Within HSE06 hybrid DFT, Au on the Si site in 3C-carborundum (3C polytype, charge -1, spin 1, about C3v symmetry, nucleus: C with 3 Si at 1.83 to 1.85 Å and 1 Au at 2.14 Å, 2.14 Å from the atom with the most spin, mean of 3 alike) (remark: the ground state is unsure) is found to have a carbon-13 contact hyperfine coupling of 19.0 MHz, a dipolar ¹³C hyperfine coupling constant T (A∥ = a_iso + 2T) of 14.5 MHz, a spin-up minus spin-down electron count in the atom's Voronoi cell of 0.327 electrons, a spin-up minus spin-down s occupation in the atom's PAW sphere of 0.011 electrons and a site-projected net spin of p character (PAW sphere) of 0.174 electrons. Within DD-PBE0 on HSE06 geometries, the complex formed by substitutional S and substitutional B in diamond (carbon) (charge 0, spin 1/2, about Cs symmetry, nucleus: C with 4 C at 1.53 to 1.56 Å, 2.98 Å from the atom with the most spin, mean of 2 alike) is found to have a carbon-13 contact hyperfine coupling of 28.7 MHz, a dipolar ¹³C hyperfine coupling constant T (A∥ = a_iso + 2T) of 0.80 MHz and a spin-up minus spin-down electron count in the atom's Voronoi cell of 0.007 electrons.